Computed values

1. MgBe2Zn2S5 (R3m): SevenNet-l3i5 (machine-learned potential) bulk modulus B 77 GPa
2. ReMoTaS6 (Cm, #8): PET-OMAD-S+D3(BJ) (machine-learned potential) bulk modulus B 73 GPa
3. ZnNiY2 (Fm-3m, #225): LDA bulk modulus B 87 GPa
4. HfSb3 (Cmcm, #63): PBEsol bulk modulus B 85 GPa
5. AgRh2Sr6 (P-31m, #162): SevenNet-0 (machine-learned potential) bulk modulus B 21 GPa
6. VSeSN3Cl2 (P-1, #2): PET-OMat-S+D3(BJ) (machine-learned potential) bulk modulus B 17 GPa
7. TiZrSrBaO6 (F-43m, #216): SevenNet-0+D3(BJ) (machine-learned potential) bulk modulus B 165 GPa
8. Mn2Ga2Se5 (P-3m1): rVV10 (remark: not the ground state) bulk modulus B 36 GPa
9. MgHfZn (P4/nmm): PBEsol bulk modulus B 71 GPa
10. Fe13Co3 (P4/mmm): PET-OMat-S (machine-learned potential) bulk modulus B 156 GPa
11. Li4Si2Se3S3 (P1): PBEsol bulk modulus B 35 GPa
12. GaAuTe2 (Ibam, #72): PET-OMAD-S+D3(BJ) (machine-learned potential) (remark: doubtful: it relaxed to a cell whose proportions differ from the given one's by over 8%) bulk modulus B 39 GPa
13. Cr3WHf2 (R-3m, #166): MACE-MPA-0 (machine-learned potential) bulk modulus B 221 GPa
14. Al2Mn2V3 (R-3m, #166): PET-OMat-S (machine-learned potential) bulk modulus B 159 GPa
15. Y2PTe (P63/mmc): PBEsol bulk modulus B 80 GPa
16. Ga2InPtLa (P4/nmm, #129): PET-MAD-S 1.6 (machine-learned potential) bulk modulus B 78 GPa
17. NaCl-type BaPo: PBEsol+D3 bulk modulus B 33 GPa
18. AuRh2Zr2 (P4/mbm, #127): PET-OMAD-S (machine-learned potential) bulk modulus B 166 GPa
19. La3P2S (P-3m1): PBEsol bulk modulus B 82 GPa
20. AlSr2GeP (P2_1/m, #11): PET-OMAD-S (machine-learned potential) bulk modulus B 34 GPa
21. CuSr2O2ClI (I4mm, #107): SevenNet-l3i5 (machine-learned potential) bulk modulus B 23 GPa
22. Al2Ga2AsSb3 (Cm, #8): PET-MAD-S 1.6 (machine-learned potential) bulk modulus B 54 GPa
23. InAu4Si (P-1, #2): PBEsol bulk modulus B 68 GPa
24. Al3GaGe4O14 (P1): SevenNet-l3i5 (machine-learned potential) bulk modulus B 104 GPa
25. Co4ZrP2 (P4_2/mnm, #136): PBEsol bulk modulus B 243 GPa
26. CrNb2Ta2N5 (I4mm, #107): PBEsol (remark: not the ground state) bulk modulus B 327 GPa
27. AlNiGd (P-62m, #189): SevenNet-0 (machine-learned potential) bulk modulus B 92 GPa
28. ZnCd2Mg2S5 (Cm, #8): PBEsol bulk modulus B 62 GPa
29. clinopyroxene FeCaGe2O6: PET-OMat-S (machine-learned potential) bulk modulus B 88 GPa
30. Sn3MnV2Si3 (C2, #5): PET-OMat-S (machine-learned potential) bulk modulus B 116 GPa
31. Ga2Al2P3As (Cmm2): r2SCAN bulk modulus B 86 GPa
32. CaAg2In (P63/mmc): SevenNet-l3i5 (machine-learned potential) bulk modulus B 51 GPa